Crystal; System; Theory; Remark; Result
hydroxylated monoclinic HfO2(-111), with 2.3 terminal OH and 2.3 bridging OH per nm², after 4.6 exchanges per nm² of OH for F; one impact of a neutral 50 eV Ar atom, incident along the normal, aimed at a point 0.1 Å from the highest Hf atom, on a line that passes 1.88 Å from F 0.6 Å above the top and 0.10 Å from Hf 0.4 Å below the top, slab at 0 K; r2SCAN; "not checked against measurements; the pseudopotentials make the closest collision's repulsion too high; one trajectory, not a mean; too near zero to tell its sign"; residual energy change ΔE (relaxed slab and departed species at rest minus unperturbed slab and free projectile) 0.01 eV
adsorbate-free Cu(110); one impact of a neutral 25 eV Ar atom, perpendicular impact, aimed 1.25 Å laterally from a surface Cu atom at the very top and 1.01 Å from a deeper Cu atom 1.1 Å beneath the top, 0 K slab; r2SCAN; "not checked against measurements; one trajectory, not a mean"; residual energy change ΔE (relaxed slab and departed species at rest minus unperturbed slab and free projectile) 0.85 eV
rearranged form of amorphous SiO2 with F; one impact of a neutral 25 eV Kr atom, incident along the normal, on a line that passes 0.56 Å from F 1.4 Å below the top and 0.92 Å from Si 2.3 Å below the top, slab at 0 K; PBEsol on r2SCAN geometries; "not checked against measurements; the slab is thin for this impact; one trajectory, not a mean; a learned potential made the glass"; residual energy change ΔE (relaxed slab and departed species at rest minus unperturbed slab and free projectile) 3.56 eV
pristine Si(100) in the p(2×2) asymmetric-dimer structure; one impact of a neutral 25 eV C atom, perpendicular impact, aimed 1.79 Å laterally from a surface Si atom at the very top and 0.84 Å from a deeper Si atom 1.4 Å beneath the top, 0 K slab; RPBE on r2SCAN geometries; "not checked against measurements; not converged with the k-mesh; one trajectory, not a mean; too near zero to tell its sign"; net energy change after the C impact: relaxed slab with the C plus whatever left it at rest, minus pristine slab plus free C -0.26 eV